With r²SCAN+rVV10 with HSE06 band edges, we obtain for the tellurium self-interstitial in NiAs-type MgTe a ZPL of the conduction-band-to-defect transition (initial charge state +2) of 1.12 eV, a dFC (electron capture, initial charge state +2) of 1.05 eV, an average phonon energy for electron capture in charge state +2 of 13 meV, a lower bound to the Huang-Rhys S factor for electron capture at a centre in charge state +2 of 81.6 and a classical energy barrier to non-radiative electron capture by the defect in charge state +2 of 0.00 eV.

With r²SCAN+U+rVV10, we obtain for the β-K2SO4-type CoRb2Cl4 (0 0 1) surface (outermost layer Rb, subsurface 2 Cl, pattern: 1 of 2 that end so) an outward relaxation of surface Rb atoms relative to the slab center of -0.08 Å.

Calculations on a statistically disordered mixed crystal of Sr0.625Ba0.375Gd2O4 [Pnma, No. 62] with r2SCAN yield an average volume per atom of 16 Å3/atom.

Calculations on an aluminum substitutional on zirconium paired with a titanium substitutional on hafnium in ZrHfO4 [Pc, No. 7] (alloy with ordered site occupancy) with HSE06 (remark: the host may rearrange around Al_Zr–Ti_Hf(+1)) yield a magnetic moment (q = +1) of 2 Bohr magnetons.

Calculations on the α-UO4H2 (0 1 0) surface (outermost layer OH, subsurface O) with r²SCAN+rVV10 yield a surface energy σ of 0.4 J/m2.

Calculations on the 4H-Mn2SrBaO6 (10-11) surface (outermost layer O (out of BaO3), subsurface Sr, from the bulk band edges) with HSE06 yield a CBM depth below vacuum of 2.8 eV.

Calculations on interstitial Na in NaBS2O8 [P2/c] (in the growth that favours it most) with r²SCAN with HSE06 band edges (remark: further charges may be stable) yield a charge-state +1 formation energy (EF at the VB maximum) of -2.28 eV.

With r²SCAN+rVV10, we obtain for GeS [Cmcm] a stacking period per layer in the parent crystal of 5.42 Å and a closest interlayer contact distance of 3.50 Å.

Calculations on Rh2Se [Cmcm, No. 63] with r²SCAN+rVV10 yield an exfoliation energy of 28.7 meV/Å^2, a per-atom exfoliation energy of 70 meV/atom, a monolayer DOS at EF of 0.47 per eV per atom, a monolayer work function of 4.68 eV and a layer thickness d (between outermost atomic centres) of 4.90 Å.

With r²SCAN with HSE06 band edges, we obtain for a phosphorus monovacancy in MgSiAsP [Cc, No. 9] (growth conditions giving the lowest defect formation energy) (remark: further charges may be stable) a charge-state +3 formation energy (EF at the VB maximum) of 1.51 eV, a charge-state +2 formation energy (EF at the VB maximum) of 1.70 eV, a charge-state +1 formation energy (EF at the VB maximum) of 1.83 eV, a charge-state 0 formation energy (EF at the VB maximum) of 2.77 eV, a charge-state -1 formation energy (EF at the VB maximum) of 4.04 eV and a charge-state -2 formation energy (EF at the VB maximum) of 6.42 eV.

Calculations on the (210) surface of Ga3AlP4 [P-43m] (ending in half a plane of GaAl over 2 P) with r2SCAN yield an outward relaxation of surface Ga atoms relative to the slab center of -0.78 Å and an outward relaxation of surface Al atoms relative to the slab center of -1.00 Å.

Calculations on the Y5Gd11O24 (0 0 1) surface [C2, No. 5] (outermost layer GdO3, subsurface GdY and, on the other side, outermost layer GdO2, subsurface O, 2 Y, O, GdO2, GdO3 and 2 Gd) with r2SCAN yield an average surface formation energy of 1.26 J/m2, a filled surface-state level above Ev of 0.36 eV, an energy separation of unfilled surface states below the conduction-band bottom of 0.61 eV and an average tensile surface stress (τ11 + τ22)/2 of 0.2 N/m.